Computed values

Crystal; Space group; Case; Theory; Remark; Result
monoclinic (P21/c) ZrO2 with La on 6.25% of the cation sites and compensating vacancies on 1.56% of the O sites; -; clamped to the polar phase's (111) plane at 0% biaxial strain, in its own lowest orientation, one quasi-random Zr30La2O63 cell; r2SCAN+rVV10; "not checked against measurements; the monoclinic phase is strongly distorted"; "shortest edge length of the pseudo-cubic unit cell 4.974 Å; middle pseudocubic lattice parameter 5.112 Å; pseudocubic long-axis length 5.316 Å"
gas-phase dissociative ionization e⁻ + BaMe → Ba + CH3⁺ + 2 e⁻; -; -; CCSD(T)//ωB97X-D3(BJ); not checked against measurements; Eth (thermochemical, 0 K) 11.50 eV
the reaction Al(C2H5)2(CH3O)* → Al(C2H5)(CH3O)* + C2H5* on Al-terminated Al3Ta(110); -; -; optB88-vdW//rev-vdW-DF2; this method puts whole depositions too far uphill; ΔEr (each adsorbed species calculated separately) 0.16 eV
interstitial F at the Σ7 (321)[-111] symmetric tilt grain boundary in CsCl-type RuAl; -; one solute atom per 1.00 nm²; GGA-PBEsol; not checked against measurements; effect of solute on work of separation, per solute atom, Rice-Wang (positive = cohesion-enhancing, negative = embrittling), ground-state solute site on either fracture surface -2.97 eV
the aqueous cleavage of the Si-N bond of Si(OH)3-NH2 (a cluster model of silicon nitride) by water; -; no further explicit waters, etchant at 1 mol/L, associative path; ωB97M-V/SMD//B3LYP-D4; "this method missed its lab check; ωB97M-V's Si-N barriers are far below those from measured etch rates"; "Gibbs energy of activation at 25 °C taken as the largest increase from the reactants or any preceding minimum 90.2 kJ/mol; log10(k_Eyring/s⁻¹) per bond at 25 °C in pure water -3.0"
amorphous In-Ga-Zn oxide (In:Ga:Zn = 2:3:1); -; "In atom (neighbours O at 2.07, 2.09, 2.09, 2.16 and 2.32 Å; nearest metal Ga at 3.11 Å; 2.13 Å from the defect) at an O vacancy (charge +1; the missing O was bonded to 1 In and 2 Ga; nearest metals Ga at 1.7 Å, In at 2.1 Å, Ga at 2.6 Å, Ga at 2.6 Å and Ga at 3.4 Å)"; r²SCAN; "a learned potential made the glass; this form is never the stable one in HSE06"; "s-orbital spin population in the atom's PAW sphere 0.011 electrons; p contribution to the atom's net spin in its projector augmented-wave (PAW) sphere 0.014 electrons; d-orbital spin population in the atom's PAW sphere 0.008 electrons"
LuNiBC; P4/nmm, no. 129; r2SCAN-relaxed structure; GGA-PBEsol; -; "ρ₀λ product along a (constant mean free path approximation) 24.0 ×10⁻¹⁶ Ω m²; ρ₀λ product along c (constant mean free path approximation) 18.4 ×10⁻¹⁶ Ω m²; product of bulk resistivity and electron mean free path ρ0λ (constant λ, conductivity averaged over directions) 21.8 ×10⁻¹⁶ Ω m²"
sinoite (disilicon dinitride oxide); -; Fe(Si), charge -1, spin 5/2, about C1 symmetry, nucleus: Si with 1 O at 1.63 Å and 3 N at 1.67 to 1.74 Å, 2.98 Å from the atom with the most spin, mean of 2 alike; HSE; the isotropic part lacks core polarization; "²⁹Si HFC Axx (principal value of smallest magnitude) -2.24 MHz; intermediate-magnitude principal value of the ²⁹Si hyperfine tensor -2.63 MHz; largest-magnitude principal value of the ²⁹Si hyperfine tensor -4.15 MHz"
H transfer to the surface, SiHOC(CH3)(CHC(CH3)(O))* → SiOC(CH3)(CHC(CH3)(O))* + H*, on Si-terminated CoSi2(111); -; -; r2SCAN+rVV10//rev-vdW-DF2; not checked against measurements; ΔEr (each adsorbed species calculated separately) 0.17 eV
sublimation of 2 BeCl2(s) to Be2Cl4(g); -; chain structure, space group Ibam, 2 formula units per primitive cell; rev-vdW-DF2; "this method missed its lab check on differences between like compounds; probably too high, as the crystal has no thermal expansion or disorder"; molar sublimation entropy Δ_subS_m(298 K, 1 bar) 209 J/(mol K)
non-crystalline InGaZnO4; -; "O atom (bonded to 2 In and 1 Ga; 2.18 Å from the defect) at interstitial H (charge -1; as a hydroxyl; nearest metals In at 2.5 Å, Ga at 2.6 Å, Ga at 2.7 Å, In at 2.8 Å and Ga at 2.9 Å)"; r²SCAN; "such values missed their lab check; a learned potential made the glass; metals trap two of the electrons, and in HSE06 such forms are almost never as stable as charge +1"; "¹⁷O QCC (C_Q) 5.37 MHz; quadrupolar asymmetry 0.54"
free pair of neutral tantalum and thallium atoms; -; lowest-energy state found, with respect to the isolated atoms; scalar-relativistic r2SCAN; "not checked against measurements; lacks spin-orbit coupling, which matters here"; "two-body interaction energy at 2 Å separation 4.201 eV; two-body interaction energy at 2.2 Å separation 0.661 eV; two-body interaction energy at 2.4 Å separation -0.886 eV; two-body interaction energy at 2.6 Å separation -1.581 eV"